Simulation summary

Compound	Symmetry	Method	Average volume per atom [Å3/atom]
YAgOSe	R-3m	r2SCAN	18.6
Au7 Pd1	Fm3̄m	optB86b-vdW	17.1